Computed values

Q: What does HSE06 on r²SCAN+rVV10 geometries give for Zn/Si co-substituted wurtzite AlN with cation-site fractions of 8.33% Zn and 8.33% Si ((0001) film, equibiaxial strain -1%, one SQS realization (Al₄₀Zn₄Si₄N₄₈), lowest unconstrained path found for polarization switching in 48 f.u.) (remark: not checked against measurements)?
A: The energy barrier for polarization reversal is 90.4 meV per formula unit.

Q: What does r²SCAN + Boltzmann transport with a constant mean free path give for tetragonal Ca₂Cu₆P₅ (I4/mmm) (DFT-r2SCAN optimised crystal structure) (remark: this method missed its lab check)?
A: The Hall carrier concentration nH at 295 K (from the magnitude of the mean RH) is 0.741 ×10²² cm⁻³ and the ratio of Hall mobility to mean free path (in nm) at 295 K is 2.72 cm²/Vs.

Q: What does rev-vdW-DF2 give for the loss of one H atom from adsorbed CH₃ to the W(110) surface, leaving CH₂* and H* (remark: this method missed its lab check)?
A: The forward barrier Ea,fwd, referenced to the adsorbed reactant is 0.58 eV.

Q: What does rev-vdW-DF2 on r²SCAN+rVV10 geometries give for one In atom on free-standing nanoporous graphene with a H-terminated one-ring pore (6 C atoms removed, 6 rim atoms each bonded to one H) (remark: not checked against measurements)?
A: The activation energy for penetration of the sheet from the site where it lands is 2.29 eV.

Task: estimate the r²SCAN+rVV10 result for the reaction Si-C + H2 → Si-H + H-C of one molecule with one Si-C bond in Si₃₂C₁₆O₄₈H₃₂ model of organosilicate glass (SiCOH) in which one bridge in four is CH₂ (transition-state structure for one Si–C bond (initially 1.86 Å) chosen for its low-lying TS, where the attacked Si has 1 O and 3 C neighbors and the leaving C has 2 H and 2 Si, at 99°, 107° and 132° to the bond) (remark: the glass is a bond-switching model; other bonds change too).
Answer: Bader charge on Si at the site of attack 2.91 e, Bader charge of the leaving carbon -1.16 e, Bader charge of the molecule's attacking hydrogen -0.50 e and AIM charge on the hydrogen atom being transferred 0.09 e

Q: What does B2GP-PLYP-D3(BJ)//ωB97X-D3(BJ) give for the gas-phase dissociative electron attachment e⁻ + MoCp(OH) → MoCp⁻ + OH (remark: not checked against measurements)?
A: The 0 K thermochemical limit for the reaction is 4.57 eV.

Task: estimate the r²SCAN+rVV10 result for the etch step HBr(g) → Br (on 3 Y) + H (on 1 O) (HBr splitting its H-Br bond, starting over Y and O) on pristine bixbyite Y₂O₃(111) (simulation box with 1.94 nm² in-plane area) (remark: not checked against measurements).
Answer: product energy minus the sum of the isolated reactant energies -3.65 eV

Task: estimate the harmonic transition-state theory on optB88-vdW//rev-vdW-DF2 result for the reaction Ir(EtCp)* → Ir* + (EtCp)* on Ir(111) (remark: the same calculation in rev-vdW-DF2 missed its lab check on barriers; the saddle has no imaginary mode on a rigid slab; DFT didn't follow the whole path).
Answer: 200 °C forward rate constant, log10(k/s⁻¹) -7.8, 300 °C forward rate constant, log10(k/s⁻¹) -4.5, 400 °C forward rate constant, log10(k/s⁻¹) -2.2 and log10(k_rev/s⁻¹) at 300 °C, per site at unit coverages 3.3